Calculated properties

Compound & Space group & Functional & Result \\
\hline
AgSeS & P2/m & r2SCAN & 400–700 nm absorption cross section per volume of a sphere in water in the small-particle limit 17 μm²/μm³; 700–1350 nm absorption cross section per volume of a sphere in water in the small-particle limit 29 μm²/μm³ \\
BiCu3Pd4 & P4/mmm & r2SCAN & electron occupation of the 6p subshell per bismuth atom 3.2; occupied Bi 6p band centre relative to EF -4.56 eV \\
In2K3RbBr6 & C2/m & r2SCAN+rVV10 & average volume per atom 36 Å^3/atom \\
Au3MoV12 & Pmmm & r2SCAN & shortest V–V distance 2.37 Å; NN V–Mo separation 2.65 Å; NN V–Au separation 2.71 Å \\
Cu6WSiS8 & P63mc & r2SCAN & mean net atomic charge of Cu from Bader analysis 0.54 e; mean net atomic charge of W from Bader analysis 1.54 e; mean net atomic charge of Si from Bader analysis 2.60 e; mean net atomic charge of S from Bader analysis -0.93 e \\
CoFeHf & Imma & r2SCAN & interband imaginary permittivity ε″ at 0.5 eV 49; interband imaginary permittivity ε″ at 0.75 eV 43; interband imaginary permittivity ε″ at 1 eV 33; interband imaginary permittivity ε″ at 1.25 eV 33; interband imaginary permittivity ε″ at 1.5 eV 37; interband imaginary permittivity ε″ at 2 eV 29 \\
C6H7CdI2NO & P-1 & r2SCAN+rVV10 & calculated electronic band gap 3.0 eV \\
AlAsS3 & C2/m & r2SCAN+rVV10 & E_form -0.6 eV/atom \\